First-principles data

| Compound | Case | Method | Remark | Result |
|---|---|---|---|---|
| clean monoclinic HfO2(001) | ordered monolayer of the amine C10H6F17N (R-NH2 → RNH2*, R = 1H,1H,2H,2H-perfluorodecyl), coverage 1.9 molecules nm⁻², 1 per surface cell | BEEF-vdW on rev-vdW-DF2 geometries | this kind of calculation missed its lab check; such changes were mostly too negative | coating-induced vacuum level shift without band bending -0.63 eV |
| hydrogen-terminated silicon (100) 2×1 surface with one hydrogen atom on every dimer atom | ordered monolayer of the alkene C8H7F9 (Si-H* + R-CH=CH2 → Si-CH2CH2R*, R = 1H,1H,2H,2H-perfluorohexyl), coverage 2.26 molecules nm⁻², 2 per surface cell | optB88-vdW on rev-vdW-DF2 geometries | this kind of calculation missed its lab check; such changes were mostly too negative | coating-induced vacuum level shift without band bending 0.44 eV |
| clean molybdenum (110) surface | ordered monolayer of the thiol C6H5F9S (R-SH → RS* + ½ H2, R = 1H,1H,2H,2H-perfluorohexyl), coverage 2.38 molecules nm⁻², 1 per surface cell | r2SCAN+rVV10 on rev-vdW-DF2 geometries | this kind of calculation missed its lab check; such changes were mostly too negative | coating-induced work function change -0.86 eV |
| clean monoclinic WO3(001) | ordered monolayer of the thiol C4H10S (R-SH → RS* + H*, R = butyl, H* on a surface anion), coverage 3.69 molecules nm⁻², 2 per surface cell | BEEF-vdW on rev-vdW-DF2 geometries | this kind of calculation missed its lab check; such changes were mostly too negative; protons moved, so the layer isn't quite the equation's product | coating-induced vacuum level shift without band bending -1.90 eV |